Simulation summary

## Sc4PdAgZn2 (space group R-3m, rhombohedral)
DFT-r2SCAN results
volume: 18.7 A^3/atom

## SrRu2Al10 (space group Cmcm)
DFT-r2SCAN results
Fermi-level DOS projected onto Sr 4d orbitals (per eV per Sr atom): 0.32
Fermi-level DOS projected onto Ru 4d orbitals (per eV per Ru atom): 0.47
Fermi-level DOS projected onto Al 3p orbitals (per eV per Al atom): 0.23

## Ra2NpO2(PO4)2 (space group C2/m, monoclinic)
r²SCAN+U results
net magnetic moment μ: 0.07 Bohr magnetons per atom

## Pt8Au (space group Immm, orthorhombic)
DFT-r2SCAN results
Fermi-level DOS projected onto Pt 5d orbitals (per eV per Pt atom): 1.59
Fermi-level DOS projected onto Au 5d orbitals (per eV per Au atom): 0.42